DFT results

At the DFT (r2SCAN) level, TaIr (Pmma) shows a net magnetic moment μ of 0.00 μB per atom.

At the SCAN level, Ir₂Rh₂BaSi₄ (C2/m) shows a net magnetic moment μ of 0.00 μB per atom.

According to r2SCAN+rVV10, PtRhSb (Pnma) has a net magnetic moment μ of 0.00 μB per atom.

At the DFT (r2SCAN) level, CoBO3 (C2/c) shows a net magnetic moment μ of 0.00 μB per atom.

According to DFT (r2SCAN), BiLa₆Se₇ (R3) has a net magnetic moment μ of 0.00 μB per atom.

According to DFT (r2SCAN), AlRu₂Sc (Fm3̄m) has a net magnetic moment μ of 0.00 μB per atom.

At the r2SCAN+rVV10 level, Cd₄SbPI₂ (Pc) shows a net magnetic moment μ of 0.00 μB per atom.

According to r2SCAN+U, Mn₂AgLaSr₃O₉ (Cc) (remark: the magnetic order is undecided) has a net magnetic moment μ of 0.22 μB per atom.